Q: What does PBEsol ΔSCF on r2SCAN+rVV10 geometries give for a C atom (in C2H5Zn; bonded to 3 H and C) of the adsorbed product of the step O-H* + ZnEt2 → O-ZnEt* + C2H6 on hydroxylated monoclinic HfO₂(-111) slab carrying 2.3 terminal OH groups, 2.3 bridging OH groups and 2.3 H₂O molecules per square nanometer of surface (surface concentration Γ = 0.76 nm⁻²) (remark: not checked against measurements; the product may have lower forms)?
A: The ΔBE(C 1s) relative to the C bonded to 3 H and C in gaseous diethylzinc is -0.97 eV.